{"formula": "ZrMoSi2C4", "sg": "P3m1", "case": "P3m1 order with 30% unlike pairs", "xc": "HSE", "remark": "doubtful: it includes the strain energy of another functional's geometry", "energy per atom referenced to the P3m1-ordered phase with 40% unlike pairs [meV/atom]": -51.59}